Simulation summary

HSE06 hybrid DFT run on interstitial H atom in the vicinity of the a-HfO2/a-SiO2 interface, 4.0 Å into the amorphous HfO2 from interface 1, bonded to 1 O at charge +2, bonded to 3 Hf at charge -1 (remark: one site in one model; a metastable level; the H stays a proton, with its electrons on the stack's own atoms; its depth differs with its charge; this method missed its lab check) finished: thermodynamic charge-state transition energy (0/-1) measured from the valence band top of amorphous HfO2 = 2.40 eV, energy from the 0/-1 transition level up to the amorphous HfO2 CBM = 3.16 eV, thermodynamic charge-state transition energy (0/-1) measured from the valence band top of amorphous SiO2 = 3.16 eV, energy from the 0/-1 transition level up to the amorphous SiO2 CBM = 4.31 eV